Simulation summary

Formula & Space group & System & Method & Remark & Mean electron mass [electron masses] \\
\hline
Lu3InAl4O12 & R3 & - & mBJ & - & 0.57 \\
YScGeSiO7 & P1 & - & DFT-r2SCAN & - & 0.53 \\
Al5Ga3P7Sb & Cm & - & PBE+D3(BJ) & - & 0.37 \\
ordered Mg0.25Zn0.75Sn0.5Ge0.5N2 & P1 & - & DFT-PBE & - & 0.12 \\
BiSb3Se4Te2 & Pm & - & PBE+D3(BJ) & doubtful: the gap is so narrow that the bands may be inverted & 0.12 \\
Re3S4Cl & P-1 & - & DFT (LDA) & doubtful & 1.07 \\
Li2TaNbO6 & Amm2 & - & DFT-PBE & doubtful & 2.79 \\
ordered In0.5Al0.5As & Cm & - & PBEsol+D3(BJ) & - & 0.05 \\
1T-SnSe2 & P-3m1 & sheet, 2 layers & PBE+D3(BJ) & - & 0.31 \\
Tl4O3 & P2_1/m & - & DFT (LDA) & - & 0.26 \\
YGaAl2O6 & R32 & - & DFT (LDA) & - & 0.37 \\
MoSeTe & P-3m1 & - & DFT (LDA) & - & 0.58 \\
ordered BiSbS1.5Te0.25Se1.25 & Pm & - & r2SCAN+D3(BJ) & - & 0.20 \\
ScIn2N3 & Cc & - & vdW-DF-cx & - & 0.27 \\
MgZn5O6 & P31m & - & DFT-PBEsol & - & 0.19 \\
ordered In0.4Al0.6As0.6P0.4 & Imm2 & - & DFT-PBEsol & - & 0.33 \\